DFT results

crystal & case & theory & remark & result \\
\hline
gaseous CoH(EtCp) & - & ωB97M-V//ωB97X-D3(BJ) & - & ground-state spin multiplicity 4 \\
gaseous RuO(CH3O)F3 & - & ωB97M-V//ωB97X-D3(BJ) & - & ground-state spin multiplicity 1 \\
gaseous Mn(SiH3)(CO)4⁺ & rearranged, cation of: tetracarbonyl(silyl)manganese & ωB97M-V//ωB97X-D3(BJ) & - & spin multiplicity of the ground state 2 \\
gaseous Re(CH3N(CH3)NH)F5 & - & ωB97M-V//ωB97X-D3(BJ) & - & ground-state spin multiplicity 2 \\
gaseous CoEt(CO)4⁺ & cation of: tetracarbonyl(ethyl)cobalt & ωB97M-V//ωB97X-D3(BJ) & - & spin multiplicity of the ground state 2 \\
gaseous IrO(Me-amd)(CO) & Me-amd: N,N'-dimethylacetamidinate & ωB97M-V//ωB97X-D3(BJ) & - & ground-state spin multiplicity 3 \\
gaseous RhClF2 & - & ωB97M-V//ωB97X-D3(BJ) & - & ground-state spin multiplicity 3 \\
gaseous Re(NH2NH)F5 & - & ωB97M-V//ωB97X-D3(BJ) & spin-contaminated & ground-state spin multiplicity 2 \\
gaseous CoCp(C4H6)⁺ & cation of: (butadiene)(cyclopentadienyl)cobalt & ωB97M-V//ωB97X-D3(BJ) & - & spin multiplicity of the ground state 2 \\